First-principles data

At the PBE level, TaVO4 in Cmmm, No. 65 shows a net magnetic moment of 0.3 μB/atom.